Computed values

formula & space group & case & functional & remark & result \\
\hline
ScFeAl$_2$(110) & P4/mmm, #123 & 8.3 Å film & DFT (PBEsol) & - & net magnetic moment μ 0.3 μ_B/atom \\
Ti$_4$Nb$_3$ & I4/mmm, #139 & - & MACE-MPA-0 (machine-learned potential) & doubtful: it relaxed to a cell whose proportions differ from the given one's by over 8% & volume per atom 18 Å^3/atom \\
Cd$_2$Zn$_3$S$_3$Se$_2$(100) & Imm2, #44 & 6.0 Å film & HSEsol+SOC & - & ionization potential (IP) 6.3 eV \\
VZn$_3$Ga$_3$ & R$\bar{3}$m, #166 & neutral vanadium monovacancy, 28-atom cell & HISS & - & density of electronic states g(E) within roughly 0.4 eV on either side of the Fermi level 0.256 states/eV per atom \\